MoCu [R-3m] by r²SCAN => formation energy 0.38 eV per atom